1. K2 Mn1 O7 V2 (P-42_1m): r2SCAN with spin–orbit coupling MAE density 0.0062 MJ/m³, magnetocrystalline anisotropy energy 0.0080 meV per magnetic atom
2. B2 Mg4 O25 S6 (P-3), calculated at 600 K: r²SCAN phonon thermal conductivity parallel to c 2.2 W/mK
3. Ba4 Bi2 O1 (I4mm), Ba_i defect, at the chemical potential limit most favorable to the defect: r2SCAN+rVV10 with HSE06 band edges (remark: further charges may be stable) energy of defect formation with the Fermi level at the gap centre 0.41 eV
4. Co3 Fe1 Mg1 O8 (C2/m): r2SCAN+U V_zz at the Mg nucleus -1.07 ×10²¹ V/m², asymmetry parameter η of the Mg EFG tensor 0.55, Mg quadrupolar coupling magnitude 5.15 MHz, highest nuclear quadrupole resonance frequency of magnesium 1.47 MHz, V_zz at the Fe nucleus 3.05 ×10²¹ V/m², asymmetry parameter η of the Fe EFG tensor 0.07
5. La4IrAg2 (C2/m): r²SCAN minimum lanthanum–iridium bond distance d_min 2.79 Å, nearest-neighbour Ag–Ag distance 2.86 Å
6. Mn1 Sc4 Zn3 (P4/mmm): r²SCAN universal elastic anisotropy (A_U) 1.0
7. Au1 Dy1 Sn1 (P6_3mc): r²SCAN V_zz at the Au nucleus 3.38 ×10²¹ V/m², asymmetry parameter η of the Au EFG tensor 0.00, Au quadrupolar coupling magnitude 44.7 MHz, highest nuclear quadrupole resonance frequency of gold 22.4 MHz
8. Ce1 Mo1 O6 Zr1 (P4_2nm): r2SCAN with spin–orbit coupling MAE density 0.45 MJ/m³, magnetocrystalline anisotropy energy 0.34 meV per magnetic atom
9. Au1 Nb2 Ti5 (I4/mmm), recoil-free γ-ray resonance absorption by gold-197: r²SCAN quadrupole splitting (QS) at the Au site 0.02 mm/s
10. Cu1 Se1 Sr1 Te2 Y1 (Cmcm): HSE06 with spin–orbit coupling Seebeck coefficient S_b of the undoped material at 600 K 0 μV K⁻¹
11. Ag1 O7 Sc1 V2 (C2): r²SCAN rms displacement of V along the a axis at 298 K 0.078 Å, rms displacement of V along the b axis at 298 K 0.089 Å, root mean square atomic displacement (V, ∥ c, 298 K) 0.078 Å, rms displacement of O along the a axis at 298 K 0.119 Å, rms displacement of O along the b axis at 298 K 0.116 Å, root mean square atomic displacement (O, ∥ c, 298 K) 0.116 Å
12. Ac1 Ge1 Ir1 O6 (P-31c), recoil-free γ-ray resonance absorption by iridium-193: r²SCAN quadrupole splitting (QS) at the Ir site -5.27 mm/s, V_zz at the Ir nucleus -34.2 ×10²¹ V/m², asymmetry parameter η of the Ir EFG tensor 0.00
13. Cd1 Cu2 Ge1 S1 Se3 (Cm): r²SCAN rms displacement of S along the a axis at 298 K 0.098 Å, rms displacement of S along the b axis at 298 K 0.106 Å, root mean square atomic displacement (S, ∥ c, 298 K) 0.094 Å
14. gamma-Ge3N4 (Fd-3m), Nd on Ge's site, site 8a at 0.12 0.12 0.12, in equilibrium with the phases into which the crystal would decompose: r2SCAN with HSE06 band edges defect formation energy of the +3 charge state for E_F at the valence band edge 3.47 eV
15. ordered GeTe0.875Se0.125 (R3m), Te_Se defect, at the chemical potential limit most favorable to the defect: r2SCAN+rVV10 with HSE06 band edges (remark: Its formation energy is below zero at every Fermi level, so either the crystal takes up this defect in bulk, or a competing phase that would limit it isn't listed) energy of defect formation with the Fermi level at the gap centre -0.11 eV
16. BaFeRuAs2 (I-4m2): r2SCAN with spin–orbit coupling MAE density 0.38 MJ/m³, magnetocrystalline anisotropy energy 0.25 meV per magnetic atom
17. GeSb2Te4(0001) deposited on NaAlF4(010): r2SCAN+rVV10 with HSE06 band edges (remark: this method missed its lab check) conduction band offset (film relative to the substrate) -3.69 eV
18. ordered WSe1.5S0.5 (P-6m2): HSE06 with spin–orbit coupling Seebeck coefficient S (undoped, DOS scattering, 600 K) -502 μV K⁻¹, Seebeck coefficient S (undoped, DOS scattering, 900 K) -372 μV K⁻¹
19. YAsTe (Pnma): r2SCAN with spin–orbit coupling (remark: The undoped crystal's own electrons and holes change the coefficient by 10 μV/K or more up to 10²¹ per cm³ at 300 K, up to 10²¹ at 600 K and up to 10²¹ at 900 K, and the second set's often at heavier doping and lower temperature too. Those values, of which some even have their sign reversed, hang on the overlap, and on giving electrons and holes the same relaxation time. r2SCAN can close a real gap. HSE06 gives these bands no gap) intrinsic S_aa(300 K) 54 μV K⁻¹, intrinsic S_aa(600 K) 76 μV K⁻¹, intrinsic S_aa(900 K) 90 μV K⁻¹
20. Ca1 Hf1 O7 Ti2 (P-1), V_O defect, crystallographic site 2i, (x, y, z) = (0.07, 0.22, 0.79): DD-RSH-CAM (remark: further charges may be stable) E_c − ε(2+/1+) 1.07 eV
21. C1 Mn3 P1 (Cmcm): r2SCAN with spin–orbit coupling MAE density 0.0067 MJ/m³, magnetocrystalline anisotropy energy 0.0008 meV per magnetic atom
22. Hf1 Se6 V2 (C2/m): r2SCAN with spin–orbit coupling MAE density 0.052 MJ/m³, magnetocrystalline anisotropy energy 0.033 meV per magnetic atom
23. Cu1 La2 Zr1 (Cmmm): r²SCAN Cu quadrupolar coupling magnitude 18.7 MHz, highest nuclear quadrupole resonance frequency of copper 9.63 MHz
24. B1 Ir2 La2 Si2 (C2/m): r²SCAN Ir quadrupolar coupling magnitude 124 MHz, highest nuclear quadrupole resonance frequency of iridium 71.0 MHz